Calculated properties

Q: What does r2SCAN+rVV10 give for the reaction AsH3(g) → AsH2* + H* (dissociative adsorption; AsH2 goes to the Ga atom and H to the As atom) at two bonded surface atoms (bare Ga and bare As) on bare GaAs(110) (1.35 nm² cell)?
A: The transition-state interatomic distance of the As–Ga bond made in the reaction is 2.47 Å, the transition-state interatomic distance of the H–As bond made in the reaction is 1.78 Å, the TS bond length of the As–H bond that is cleaved is 1.87 Å and the lower bound on the size of the imaginary frequency along the reaction coordinate at the TS is 828 cm⁻¹.